Computed values

Within LAK on r²SCAN geometries, an H atom (neighbours Ga at 1.64 Å (which has 4 O), In at 2.07 Å (5 O); nearest O at 2.49 and 2.49 Å) at an O vacancy holding one H (charge 0; as H on metal; the missing O was bonded to 2 In, 1 Ga and 1 Zn; nearest metals Ga at 2.1 Å, In at 2.2 Å, Zn at 2.3 Å, In at 2.3 Å and Zn at 3.3 Å) in amorphous InGaZnO$_4$ (remark: a learned potential made the glass; the structure isn't a minimum in HSE06; it may ionize in a larger cell; this form is never the stable one in HSE06) is found to have a s-projected atomic spin population (PAW sphere) of 0.007 electrons.